Calculated properties

- (101) surface of α-cristobalite SiO$_2$ with a single-silanol density of 4.9 nm⁻², surface O atom (bonded to H and Si, and to Sn of the adsorbate; 0.3 Å below the adsorbate-free surface's top heavy atom; one of 2 alike) beside intact adsorbed SnF4, adsorption density 0.61 nm⁻²: r2SCAN on r2SCAN+rVV10 geometries ground-state QTAIM charge of O -1.45 e, atoms-in-molecules (AIM) charge on O with the core vacancy present and its charge counted -1.02 e, spread of the O 1s initial-state shifts across like atoms (highest minus lowest) 0.15 eV
- bare (0001) surface of α-Al$_2$O$_3$, surface O atom (bonded to 3 Al, and to Ti of the adsorbate; level with the adsorbate-free surface's top heavy atom; one of 3 alike) beside reacted TiI4 (split into I3Ti (on Al and O) and I (on Al)), adsorption density 0.73 nm⁻²: r2SCAN on r2SCAN+rVV10 geometries (remark: other products may be lower) ground-state QTAIM charge of O -1.48 e
- monoclinic HfO2 (P21/c), P on O's site, charge +1, on the O site with 3 Hf at 2.04 to 2.14 Å: r²SCAN Bader effective charge of an individual O atom at a distance of 4.0 Å from the defect center -1.34 e, Bader effective charge of an individual O atom at a distance of 4.2 Å from the defect center -1.34 e, Bader effective charge of an individual O atom at a distance of 4.5 Å from the defect center -1.34 e